Computed values

| compound | space group | functional | formation enthalpy [eV per atom] |
|---|---|---|---|
| C11H11CdN3O8 | #2 | r2SCAN+rVV10 | -0.49 |
| MnCuZnGa | #216 | r2SCAN | -0.10 |
| CrAmO4 | I41/amd | r2SCAN+U | -2.53 |
| SrCo2Cl6 | #15 | r2SCAN+U+rVV10 | -1.57 |
| Ba2Ag3AuSb4 | P-4m2 | r2SCAN+rVV10 | -0.59 |
| Nb3CAs | Cmcm | r2SCAN | -0.67 |
| KMnBrCl2 | #123 | r2SCAN+U+rVV10 | -1.76 |
| Au7In3 | #165 | r2SCAN | -0.17 |
| Na2BaSiO4 | #121 | r2SCAN | -2.68 |
| YRu2Ge3 | #63 | r2SCAN | -0.52 |
| Sr2Ca6IrPd | #225 | r2SCAN | -0.26 |
| Ba7Pt5 | #12 | r2SCAN | -0.77 |
| Zr2WPd | #123 | r2SCAN | -0.30 |
| Cs4FeSe4 | #137 | r2SCAN+rVV10 | -1.09 |
| VWP2 | #26 | r2SCAN | -0.66 |
| Sc2VB6 | P6/mmm | r2SCAN | -0.88 |
| Pa2Pt4BeSi3 | #115 | r2SCAN | -0.99 |
| YPd4AuAl2 | #139 | r2SCAN | -0.92 |
| K2SeS3 | #14 | r2SCAN+rVV10 | -0.77 |
| Pu3AsO3 | #148 | r2SCAN | -2.79 |
| Rh5AgIn4 | #123 | r2SCAN | -0.37 |
| CsAg2YCl6 | #146 | r2SCAN+rVV10 | -1.81 |
| Na5Nb2F13 | #12 | r2SCAN | -3.19 |
| C20H10F6 | C2/c | r2SCAN+rVV10 | -0.30 |